First-principles data

With PET-OMAD-S (machine-learned potential), we obtain for HfZr3O8 (space group I-42m) an energy of mixing from HfO2 and ZrO2 in the P42/nmc structure of 0.308 meV/atom.
When AlN (wurtzite, P63mc) is measured, the electron affinity is 1.9 eV (298 K). Calculations on the (10-10) AlN surface (10.8 Å thick) with DFT-PBEsol yield an electron affinity of 3.08 eV.
With DFT-PBE, we obtain for the (110) FeCo$_{2}$Ni$_{2}$ surface (space group I4/mmm, no. 139) (5.3 Å thick) a mean distance to the nearest neighbour of 2.444 Å, a distance between the film's outermost nuclei of 3.655 Å and a shortest distance between two atoms of 2.424 Å.
Calculations on P substituting for S (next to 2 Ta and 1 W) in TaW2MoS8 (space group Pmm2) (1 in 16) with r2SCAN+D3(BJ) yield a density of states within about 0.4 eV of the Fermi level of 0.230 states/eV per atom.